Q: What does r2SCAN+rVV10 give for ZrSe2 (I4/m)?
A: The valence-band separation E_v1 − E_v2 is 0.00 eV.

Task: estimate the r2SCAN+rVV10 result for SrCaAsI (#160).
Answer: valence-band separation E_v1 − E_v2 0.00 eV

Task: estimate the r2SCAN+rVV10 result for KCaTmBr6 (#163).
Answer: valence-band separation E_v1 − E_v2 0.00 eV

Task: estimate the r2SCAN+rVV10 result for Hg2AsCl2 (#12).
Answer: valence-band separation E_v1 − E_v2 0.00 eV

Q: What does r2SCAN+rVV10 give for BiSb3Te6 (#11)?
A: The valence-band separation E_v1 − E_v2 is 0.24 eV.

Q: What does r2SCAN+rVV10 give for SiI3 (#148)?
A: The valence-band separation E_v1 − E_v2 is 0.01 eV.

Task: estimate the r2SCAN+rVV10 result for C12H14N4O2 (#14).
Answer: valence-band separation E_v1 − E_v2 0.00 eV

Task: estimate the r2SCAN+rVV10 result for Al3Te3I (#62).
Answer: valence-band separation E_v1 − E_v2 0.00 eV

Task: estimate the r2SCAN meta-GGA result for BaZn(CN2)2 (#61).
Answer: valence-band separation E_v1 − E_v2 0.00 eV

Q: What does r2SCAN meta-GGA give for CdSeO3 (#62)?
A: The valence-band separation E_v1 − E_v2 is 0.00 eV.

Task: estimate the r2SCAN meta-GGA result for AlV3O9 (#15).
Answer: valence-band separation E_v1 − E_v2 0.04 eV

Q: What does r2SCAN meta-GGA give for KLi2AsO4 (#121)?
A: The valence-band separation E_v1 − E_v2 is 0.00 eV.